Computed values

CdIr5NiMgB2 (space group Cmmm, No. 65), (2 1 0)-oriented surface, NM calculation / r2SCAN+U (remark: perhaps lowered by a distortion) / surface energy γ: 1.99 J m-2
ZnLaAsO (space group R-3m, No. 166) / r2SCAN+rVV10 / mass per unit volume: 6.36 g/cm^3 / energy above the lowest-energy combination of other phases: 33 meV atom⁻¹ / atomization energy per atom: 5.02 eV/atom
Ta4Ni5O15 (space group P-3, No. 147) / hybrid DFT (HSE06) / formation energy per atom: -2.34 eV/atom
Ti2ThCu2O7 (space group Pnnm, No. 58) / hybrid DFT (HSE06) / magnetic moment per atom: 0.00 Bohr magnetons per atom
Hf4U2NaP7 (space group P-6m2, No. 187) / DFT (r2SCAN) / formation energy per atom: -1.28 eV/atom
CoKP2O7 (space group P21/c, No. 14), (0 1 0)-oriented surface, on: anion / r2SCAN+U / anion-site hydrogen adsorption energy ΔE_ads: -2.45 eV
Be3Zn4H4Te5 (space group P1, No. 1) / r2SCAN+rVV10 / energy above the lowest-energy combination of other phases: 22 meV atom⁻¹
GaVO3 (space group P-1) / r2SCAN+U / average volume per atom: 10.9 A^3/atom